formula  space group  system  functional  result
HPSe₃Sn  -  2D form  LAK  electron affinity (EA) 3.74 eV
Bi₂GaSbTe₆  -  2D form  HSE03  calculated Eg (direct) 0.949 eV
BaPO3  P21/c  -  DFT-PBEsol  mass density 4.144 g/cm^3; avg. NN distance rNN 1.770 Å; lattice parameter a 6.168 Å; lattice constant b 6.763 Å; c-axis lattice parameter 9.933 Å; β (conventional cell) 123.2 deg
GaN₆Sc₄Y  P4mm  uniaxial strain ∥ [001]: +1%  DFT-PBEsol  E_strained − E_unstrained 0.702 meV atom⁻¹; σ_uniaxial (tensile > 0) 2.065 GPa
PdTe2  P-3m1  +3.6% biaxial strain in the (0001) plane  RPBE  D(E) averaged from about 0.2 eV below to about 0.2 eV above EF 0.507 states/eV per atom; avg. Fermi velocity vF 5.915 10⁵ m/s; E_strained − E_unstrained 20.86 meV atom⁻¹; mean in-plane stress σ∥ (positive = tensile) 3.415 GPa
Al₃CoNi₂  P4/mmm  (001) biaxial strain, ε∥ = +2%, ε⊥ = 0  CHGNet 0.3.0 (machine-learned potential)  E_strained − E_unstrained 10.22 meV atom⁻¹; mean in-plane stress σ∥ (positive = tensile) 6.535 GPa
KO₆Sn₂Y  Amm2  7.5 GPa  DFT (r2SCAN)  V/N 12.7 Å³/atom
ordered Mg₀.₅Cd₀.₅Cl₂  -  2D form, ε_biax = -0.75% in plane  PET-OMAD-S (machine-learned potential)  E_strained − E_unstrained 0.610 meV atom⁻¹; average in-plane stress σ2D (+ tensile, − compressive) -0.332 N/m